DFT results

Crystal & System & Theory & Remark & Zero-point energy correction to E_sol at the most stable site, Cl2(g) reference [eV] & ZPVE correction to the diffusion activation energy [eV] \\
\hline
one chlorine atom introduced into the amorphous Ta50C25N25 structure & averaged over structural models & DFT (r2SCAN) & not checked against measurements; a site's energy may be too low, if the glass itself settled; a most stable site has a host atom moved to another place, and a lower one may have been missed; the glass itself settled at a site, which makes this unsure; a learned potential made the glass & 0.03 & 0.00 \\